We ran PBEsol on Si on the Ga site (site 2 of 2) in monoclinic InGa2Al3P6 (#6) (1 in 4) and found that its lattice parameter along the a axis is 5.408 angstrom, its cell parameter along the b axis is 3.962 angstrom, its unit cell dimension c is 11.70 angstrom, its mean dopant–neighbour distance over the 4 closest atoms is 2.291 angstrom and its change in cell volume per atom is -0.883 %.
We ran PBEsol on orthorhombic Sc2InAl2N5 (#44) and found that its lattice parameter along the a axis is 3.061 angstrom, its cell parameter along the b axis is 4.418 angstrom, its unit cell dimension c is 15.35 angstrom, its calculated density is 5.259 g/cm3, its mean nearest-neighbour distance is 2.112 angstrom and its mean separation ⟨d⟩ between aluminum and its 6 closest neighbors is 2.119 angstrom.